First-principles data

transition-state theory on HSE06-D3(BJ)//r2SCAN+rVV10 predicts that the reaction Ru(PhEt)(Et-chd·H)* + H2 → RuH(PhEt)(Et-chd·H)* + H* (with that H on an atom that held the fragment) on amorphous SiO2 slab with a coverage of 4.1 OH nm⁻², holding the O-Ru(PhEt)(Et-chd·H)* complex from addition of Ru(PhEt)(Et-chd) to O-H* (1.45 nm² surface unit cell, gas-phase pressure of 10 Pa) (remark: not checked against measurements; a by-product's leaving isn't counted; a lower path may exist; a product has no bond to the surface, and might desorb; one patch of a glass that a learned potential made; other bonds change too; the precursor's own reaction is doubtful; the product can fall back, so it assumes a further step that takes 1 s; the saddle may be that of another motion; the slab has a lower form; with estimated vibrations) has a log10(net TOF / s⁻¹) at 150 °C, without competing reactions of -4.1, a log10(net TOF / s⁻¹) at 250 °C, without competing reactions of -5.1, a log10(net TOF / s⁻¹) at 350 °C, without competing reactions of -5.9 and a log10(net TOF / s⁻¹) at 450 °C, without competing reactions of -6.5.